Ce2PbRb3S6 (C2/m, no. 12)
functional: r2SCAN+rVV10
volumetric mass density: 4.46 g/cm³

Cl6NpRb (P-31c, no. 163)
functional: r2SCAN+rVV10
volumetric mass density: 3.46 g/cm³

CuTa2O6 (C2/m)
functional: DFT (r2SCAN)
volumetric mass density: 8.00 g/cm³

thorium digermanide (Cmcm, no. 63)
functional: DFT (r2SCAN)
volumetric mass density: 8.86 g/cm³
experimental value: density = 8.64 g/cm³ (ZrSi2 type, pycnometry)